DFT results

Q: What does r²SCAN+rVV10//rev-vdW-DF2 give for Mo(CH2CHCH2)/Mo(111) (remark: the same calculation in rev-vdW-DF2 missed its lab check)?
A: The E_form (ref. Mo(s), CH4(g), H2(g)) is 1.61 eV.